1. triclinic sodium vanadium oxide NaV₄O₁₀ [P-1]: r²SCAN+U n-type DOS effective mass 8.2 m_e, 300 K effective density of conduction-band states NC 5.9e+20 cm^-3, energy separation to the next conduction band of the same spin 0.00 eV, absolute energy difference between the majority- and minority-spin conduction band edges 0.10 eV, effective mass of a hole (m*h) 12 m_e, hole density-of-states effective mass 9.0 m_e
2. orthorhombic Cs₂Se₃ (110)/rhombohedral Sb₂TeSe₂ (0001) junction: r²SCAN+rVV10 interfacial dipole -0.62 eV
3. orthorhombic manganese iron phosphide Mn₄Fe₂P₃ [Amm2]: r²SCAN+SOC magnetocrystalline anisotropy K 0.26 MJ/m³, magnetocrystalline anisotropy (MCA) 0.030 meV per magnetic atom, μ₀H_K 0.54 T, hardness parameter κ 0.47, upper limit of the energy product 292 kJ/m³
4. orthorhombic Ag₂SnSe₂S [Cmc2₁]: GW (G₀W₀@HSE06) computed band-gap energy 1.23 eV
5. orthorhombic barium titanium ruthenium oxide Ba₁₀TiRu₄O₂₀ [Fmm2]: r2SCAN meta-GGA root-mean-square displacement of Ba along one axis at 0 K 0.035 Å, root-mean-square displacement of Ti along one axis at 0 K 0.039 Å, root-mean-square displacement of Ru along one axis at 0 K 0.030 Å, root-mean-square displacement of O along one axis at 0 K 0.060 Å
6. CeAlH6 [R-3]: r2SCAN meta-GGA magnetic moment per atom 0.12 μB per atom
7. orthorhombic intermetallic ScZr₂Fe [Pnma]: r2SCAN meta-GGA mean spins by Hirshfeld partitioning (Fe) 1.41 μB
8. tetragonal ordered Hf₀.₂₅Ti₀.₇₅Mn [P4/mmm]: r2SCAN meta-GGA asymptotic Curie temperature 168 K, spin-wave exchange stiffness D 1220 meV Å², exchange stiffness A 26 pJ/m
9. hexagonal gadolinium indate [P6₃cm], Gd 3d5/2 core level: HSE06 hybrid DFT BE relative to the VBM 1179.47 eV
10. hexagonal intermetallic YMgGa [P-62m], neutral yttrium vacancy, Y-rich: r2SCAN meta-GGA (remark: ends as Mg on Y's site beside a vacancy of Mg) E_f 3.01 eV
11. hexagonal magnesium platinum silicide Mg₂PtSi [P6₃/mmc], neutral platinum vacancy, Pt-rich: r2SCAN meta-GGA (remark: ends as another defect, in which one Si atom has moved into the empty site) E_f 3.74 eV
12. Tl2CuCo3F12 [P1]: r²SCAN+U shifted to the HSE06 gap coefficient of direct absorption for 589 nm light 14 per μm
13. Nb6FeGa2 [P-62m]: r2SCAN meta-GGA mean spins by Hirshfeld partitioning (Fe) 0.85 μB
14. monoclinic MgSeO₃·2H₂O [P2₁/c], holes: r²SCAN+SOC (remark: The holes are so heavy that they may hop rather than move in bands, which the calculation assumes) peak thermoelectric power factor per relaxation time at 600 K 8.2 ×10¹⁰ W/(m K² s), peak thermoelectric power factor per relaxation time at 900 K 7.2 ×10¹⁰ W/(m K² s)
15. Rb2LiNpS4 [P2/m]: r²SCAN+rVV10 shifted to the HSE06 gap coefficient of direct absorption for 589 nm light 18 per μm
16. orthorhombic intermetallic Ca₁₁Au₄In₉ [Cmmm]: r2SCAN meta-GGA EFG Vzz (Au) 35.2 ×10²¹ V/m², EFG asymmetry parameter η at the Au site 0.48, size of the Au NMR quadrupolar coupling CQ 465 MHz, highest pure quadrupole resonance frequency of gold 241 MHz